Formula & Case & Theory & Remark & Result \\
\hline
(101) surface of α-cristobalite SiO2 with 4.9 Q³ silanols/nm² & those unreacted O-H bonds that were held in place (5 per cell) around the step O-HfCl3* + MeOH → O-HfCl2(OMe)* + HCl (earlier: HfCl4 binds at O-H and loses Cl as HCl), in-plane cell area of 1.6 nm² & finite-field PBEsol & not checked against measurements; the product may have lower forms; each bond is taken as a local mode & summed IR stretch intensity (after the step, E ⊥ surface) 123 km/mol \\
hydroxylated monoclinic HfO2(-111), with 2.3 terminal OH and 2.3 bridging OH per nm² & loss peak (mostly the O-H stretch of hydrogen-bonded OH bonded to two Hf) in the infrared difference spectrum (after less before, reacting groups only, field normal to the surface, 20 cm-1 line width) of the step O-H* + ZrCl4 → O-ZrCl3* + HCl, 1.3 nm² cell & r²SCAN+rVV10 & not checked against measurements; the product may have lower forms & IR band strength lost per cell, taken as that of one line with the same peak amplitude 75 km/mol \\